r²SCAN gives Sn<sub>2</sub>WSiO<sub>8</sub> (No. 160) (0.5 GPa) a length of lattice vector a of 5.811 angstrom, a cell length c of 32.41 angstrom, a density of 3.035 g cm⁻³, a nearest-neighbor distance averaged over all atoms of 1.753 angstrom, a shortest bond length from Si to its first coordination sphere of 1.591 angstrom and a longest Si–X distance (X = first-shell neighbor) of 1.631 angstrom.
CHGNet 0.3.0 (machine-learned potential) predicts that Mg<sub>2</sub>CrSeO<sub>8</sub> (No. 38) has a bulk modulus B of 50 GPa.
r²SCAN gives TiNi2Al (Fm-3m) a ΔE<sub>f</sub> of -0.64 eV atom⁻¹.
HSE gives a sheet of InS (+2.4% uniaxial strain along a shortest lattice vector) a calculated E<sub>g</sub> (direct) of 2.788 eV.
vdW-DF-cx gives Ga<sub>2</sub>AlSb<sub>3</sub> (No. 119) an atomic volume of 29.7 Å³ per atom.
MACE-MPA-0 (machine-learned potential) gives Mg<sub>2</sub>SSe (No. 160) (3 GPa) an atomic volume of 23.9 Å³ per atom.
GGA-PBE predicts that Ni₂ErSb₂ (P4/nmm) has an atomic volume of 19.3 Å³ per atom.
PET-MAD-S 1.6 (machine-learned potential) gives CuSbTe<sub>2</sub> (No. 31) (remark: doubtful: it includes the strain energy of another functional's geometry) a ΔE<sub>f</sub> of 0.13 eV atom⁻¹.